First-principles data

At the transition-state theory with Eckart tunneling on PBE0-D3(BJ)//ωB97X-D3(BJ) level, the gas-phase reaction Ru(cyclo[CHCHCHCHN])(EtCp) + Si(OH)(OSiH3)3 → Ru(EtCp)(OH) + Si(OSiH3)3(cyclo[NCHCHCHCH]) (second reactant: a molecular model of a lone silanol; surface modeled: silica) (remark: not checked against measurements; in ωB97M-V at 300 °C it's limited by the products' separation, so only an upper bound) shows a log10 of the rate constant in cm³ molecule⁻¹ s⁻¹ (100 °C, high-pressure limit) of -38.6, a log10 of the rate constant in cm³ molecule⁻¹ s⁻¹ (200 °C, high-pressure limit) of -32.3, a log10 of the rate constant in cm³ molecule⁻¹ s⁻¹ (300 °C, high-pressure limit) of -28.2 and a log10 of the rate constant in cm³ molecule⁻¹ s⁻¹ (400 °C, high-pressure limit) of -25.4. At the HSE06 on r2SCAN geometries level, InGaZnO4 (R3m) with Ge on 25% of the In sites (3.1×10²¹ cm⁻³) (crystal with Ga and Zn in separate layers, periodic array of neutral dopants, at the undoped r2SCAN lattice, no spin-orbit coupling) (remark: this method missed its lab check) shows a rise of the absorption edge (undoped host with as many electrons in rigid bands) of 2.012 eV, an optical effective mass (undoped host with as many electrons in rigid bands) of 0.637 m_e and a unscreened plasma energy (undoped host with as many electrons in rigid bands) of 2.58 eV. According to r²SCAN, the fcc Cu bicrystal boundary of Σ3 asymmetric tilt type, (11 11 -1)∥(115), tilt axis [1-10] has a shortest Cu-Cu distance of 2.39 Å. At the optB88-vdW//r2SCAN+rVV10 level, the reaction O-H* + AlMe2(OiPr) → O-AlMe2* + iPrOH (AlMe2(OiPr) = isopropoxodimethylaluminium) at a full inhibitor layer of (dimethylamino)trimethylsilane (bound by SiMe3(NMe2) + H* → SiC3H9* + C2H7N; 2.8 per nm²), less one molecule per cell, on amorphous SiO2 with 4.1 OH per nm² (1.45 nm² cell) (remark: not checked against measurements; from a constrained structure, not a true saddle; one patch of a glass that a learned potential made; the slab has a lower form; the true top may be higher) shows a transition-state energy (relative to the separated reactants) of -0.84 eV and an activation barrier (from the adsorbed state) of 0.34 eV. At the r2SCAN ΔSCF on r2SCAN+rVV10 geometries level, an Al atom (bonded to 3 C, and to Si of the surface) of intact adsorbed AlEt3 on clean (100) surface of silicon with p(2×2) ordering of buckled dimers (adsorbate coverage of 0.85 per nm²) (remark: its lab check passed, but had no case like this; its calibration, in a metal, may not carry over; at best metastable, as a reacted form is lower) shows a core-level Al 2p3/2 binding energy (from the vacuum level of the adsorbate-free surface, calibrated to one measured line) of 76.60 eV. At the r²SCAN level, a Ga atom (bonded to 4 O at 1.83 to 1.89 Å) in non-crystalline In–Ga–Zn oxide with [In]:[Ga]:[Zn] = 1:3:6 (pristine structure from quench run 2) (remark: such values missed their lab check; a learned potential made the glass) shows a quadrupole coupling C_Q of ⁷¹Ga of 12.4 MHz and a field-gradient asymmetry η of 0.89. According to r2SCAN+rVV10, w-AlN (uniform switching path through layered-hexagonal, (0001) film, ε<sub>biax</sub> = -2%) (remark: this method missed its lab check; real films switch at far lower fields) has an intrinsic coercive field from the path's steepest slope (forward) of 48.5 MV/cm and an intrinsic coercive field from the path's steepest slope (backward) of 48.5 MV/cm. According to r2SCAN+rVV10, H2O adsorbed on bare Ru(0001) (coverage 0.99 per nm², intact) has a shortest bond from adsorbate O to surface Ru of 2.26 Å and a largest change in O-H bond length on adsorption of 0.009 Å. At the HSE level, C interstitial near SiO<sub>2</sub> on polar-face 4H-SiC (6.8 Å into 4H-SiC from interface 1 (Si-face (0001), SiO<sub>2</sub>/4H-SiC), 1 C + 2 Si bonds at q = +2, 1 C + 3 Si bonds at q = -2) (remark: one site in one model; this method missed its lab check; includes rebonding) shows a vertical level above valence band of 4H-SiC (charge -1 to -2) of 3.79 eV, a relaxation energy after the vertical transition (charge -1 to -2) of 1.03 eV, a vertical level above valence band of 4H-SiC (charge -2 to -1) of 2.18 eV, a relaxation energy after the vertical transition (charge -2 to -1) of 0.58 eV and a mass-weighted displacement ΔQ between the charge states (-1/-2) of 11.2 amu^½ Å. At the LDA level, wurtzite ZnO with 25% Sr on the cation sublattice (zero stress, one Zn<sub>36</sub>Sr<sub>12</sub>O<sub>48</sub> special quasirandom structure (SQS)) (remark: not checked against measurements) shows an electromechanical coupling kt² of 12.0 %. According to HSE06 on r2SCAN+rVV10 geometries, Gd_Ga at the 180° (10-10) domain wall in wurtzite GaN (zigzag inversion domain boundary (IDB*), charge state q = 0, one defect per 99 Å² of wall, planar wall motion) (remark: not checked against measurements) has a barrier for the wall to step through the defect (easier direction) of 3.407 eV, a barrier for the wall to step through the defect (harder direction) of 3.619 eV, a highest overall climb for the wall to pass the defect (easier direction) of 3.541 eV, a highest overall climb for the wall to pass the defect (harder direction) of 3.619 eV and a barrier for the same area of wall without the defect of 3.425 eV. According to scalar-relativistic r2SCAN, the isolated neutral B–Fe diatomic system (lowest state identified, spin-unrestricted SCF) has an expectation value of S² (0.1 Å apart) of 0.75, an expectation value of S² (0.125 Å apart) of 0.75, an expectation value of S² (0.15 Å apart) of 0.75, an expectation value of S² (0.2 Å apart) of 0.75, an expectation value of S² (0.25 Å apart) of 0.75 and an expectation value of S² (0.3 Å apart) of 0.75. According to r²SCAN, an O atom (bonded to 2 In and 1 Ga; 2.45 Å from the defect) at interstitial H (charge -1; as a hydroxyl; nearest metals Ga at 2.4 Å, In at 2.5 Å, In at 2.7 Å, In at 2.9 Å and In at 3.1 Å) in InGaZnO<sub>4</sub> with an amorphous structure (remark: not checked against measurements; a learned potential made the glass; metals trap two of the electrons, and in HSE06 such forms are almost never as stable as charge +1; includes a lasting rearrangement of the glass; without the cell's charged background, about 0.2 eV higher per unit of positive charge; with the core hole its sign may differ) has an initial-state O 1s binding-energy shift (relative to its element's mean in the defect-free film) of 0.23 eV and an initial-state O 1s binding-energy shift (relative to the same atom without the defect) of 0.61 eV. According to r2SCAN+rVV10, one CH4 molecule in Si<sub>44</sub>N<sub>62</sub>H<sub>26</sub> model of a-SiN:H with 20% hydrogen content (permeation bottleneck of one glass cell, within a ring comprising 9 silicon and 9 nitrogen atoms, nearest atom of the undisturbed matrix 1.72 Å from the centre, shortest contact 1.74 Å, H to H) (remark: not checked against measurements; the glass is a bond-switching model) has a barrier to permeation (highest point of the easiest path through the glass, relative to the free gas) of 1.72 eV, a barrier to diffusion (highest point of the easiest path through the glass, relative to the lowest site) of 2.12 eV and a zero-point correction to the barrier to permeation of 0.15 eV. At the scalar-relativistic ωB97M-V level, an isolated pair of neutral Rb and Te atoms (lowest electronic state found, head-on collision, by centre-of-mass energy) (remark: not checked against measurements) shows a distance of closest approach (at 1 eV) of 2.288 Å, a distance of closest approach (at 3 eV) of 2.146 Å, a distance of closest approach (at 10 eV) of 1.880 Å, a distance of closest approach (at 30 eV) of 1.573 Å, a distance of closest approach (at 100 eV) of 1.240 Å and a distance of closest approach (at 300 eV) of 0.951 Å. According to r2SCAN+rVV10//rev-vdW-DF2, Cl atom transfer from adsorbed Si<sub>2</sub>Cl<sub>6</sub> to the Si-terminated NbSi<sub>2</sub>(10-12) surface, leaving SiCl<sub>2</sub>SiCl<sub>3</sub>* (remark: the same calculation in rev-vdW-DF2 missed its lab check) has an activation barrier from the adsorbed reactant of 0.40 eV and an energy of the transition state relative to the gas-phase reactant of -0.14 eV. According to r²SCAN, a Ga atom (neighbours O at 1.89, 1.92 and 2.01 Å; nearest metal Ga at 2.89 Å; 1.85 Å from the defect) with the most spin in its sphere at an O vacancy (charge +1; the missing O was bonded to 2 Ga; nearest metals Ga at 1.9 Å, Ga at 2.9 Å, Ga at 3.1 Å, Ga at 3.4 Å and Ga at 3.5 Å) in Ga<sub>2</sub>O<sub>3</sub> with an amorphous structure (remark: not checked against measurements; a learned potential made the glass; this method's Ga and In couplings were 30 to 70% too small in two measured radicals; the isotropic part lacks core polarization; this form is never the stable one in HSE06) has an isotropic ⁶⁹Ga hyperfine coupling of 4749 MHz, a principal ⁶⁹Ga hyperfine value (smallest in size) of 4667 MHz, a principal ⁶⁹Ga hyperfine value (middle in size) of 4669 MHz and a principal ⁶⁹Ga hyperfine value (largest in size) of 4911 MHz. According to ωB97M-V/C-PCM//B3LYP-D4, Si(OH)-Si bond cleavage on model Si(111) (corner of a Si10 cage, H caps, etchant: OH⁻, solvent: water) (microsolvated by 3 additional H2O, c(etchant) = 1 mol/L, direct path without an adduct) (remark: this method missed its lab check; a lower path may exist) has a Gibbs energy barrier at 25 °C (largest rise from the reactants or any minimum reached first) of 83.1 kJ/mol and a log10 of the Eyring rate per bond in s⁻¹ (25 °C, 1 mol/L of etchant) of -1.8. According to ωB97X-D3(BJ), the activated complex in the gas-phase protolytic reaction between SiH<sub>2</sub>Cl<sub>2</sub> and (CH<sub>3</sub>)<sub>3</sub>CNH<sub>2</sub> that yields SiH<sub>2</sub>ClNHC(CH<sub>3</sub>)<sub>3</sub> and HCl (on the S = 0 spin surface) has a Si-Cl distance (breaking bond) of 3.23 Å, a Si-Cl Mayer bond order (breaking bond) of 0.13, a H-N distance (breaking bond) of 1.21 Å, a H-N Mayer bond order (breaking bond) of 0.51, a Si-N distance (forming bond) of 1.79 Å and a Si-N Mayer bond order (forming bond) of 0.93. According to PBEsol ΔSCF on r2SCAN+rVV10 geometries, a surface Ni atom (bonded to 6 Al and 4 Ni, and to Sn of the adsorbate; 0.2 Å below the adsorbate-free surface's top heavy atom) beside reacted SnCl4 (split into Cl3Sn (on Al and Ni) and Cl (on Al and Ni)) on bare NiAl(110) (coverage 1.08 per nm²) (remark: its lab check passed, but had no case like this; other products may be lower) has a core-level Ni 2p3/2 binding energy (from the Fermi level, calibrated to one measured line) of 853.02 eV and a core-level Ni 2p3/2 binding-energy shift (relative to the substrate's own line) of 0.15 eV. According to PBE0-D3(BJ)/SMD//B3LYP-D4, Si–O bond cleavage in Si(OH)<sub>3</sub>-OSi(OH)<sub>3</sub> (a cluster model of SiO<sub>2</sub>) by H<sub>2</sub>SO<sub>4</sub> in aqueous solution (extra explicit H2O: 3, etchant: 1 mol/L, preassociated, mechanism: associative) (remark: this method missed its lab check; the change with temperature is unreliable) has a log10 of the Eyring rate per bond in s⁻¹ (80 °C, 1 mol/L of preassociated etchant) of 2.0 and a log10 of the Eyring rate per bond in s⁻¹ (160 °C, 1 mol/L of preassociated etchant) of 1.9. At the r2SCAN on HSE06 geometries level, B on Si's site in beta-Si3N4 (P63/m) (charge 0, spin 1/2, about Cs symmetry, nucleus: N with 3 Si at 1.74 to 1.75 Å, 2.81 Å from the atom with the most spin, mean of 2 alike) shows a quadrupole coupling eQVzz/h of ¹⁴N of -1.46 MHz and a net spin on the atom (in its Voronoi cell) of 0.092 electrons. According to RPBE, aluminum occupying ruthenium sites at a Σ7 (321)/[-111] symmetrical tilt boundary in RuAl with the CsCl structure (boundary loaded with 1.0 solute atoms per nm²) (remark: not checked against measurements) has a segregation energy from the same sort of site in bulk RuAl (negative if bound) (most stable site) of -0.58 eV. At the rev-vdW-DF2 on r2SCAN+rVV10 geometries level, Sb adatom on a free-standing h-BN monolayer with a 21.8° 5-7 grain boundary with N-N bonds (remark: the same calculation in r2SCAN+rVV10 missed its lab check) shows a binding energy (at its deepest site, against the free atom, positive if bound) of 1.15 eV, an energy relative to the free atom (at the transition state for passing through) of 2.82 eV, an energy relative to an adatom on the pristine sheet (at its deepest site) of -0.98 eV and an energy relative to an adatom on the pristine sheet (at the transition state for passing through) of 3.00 eV.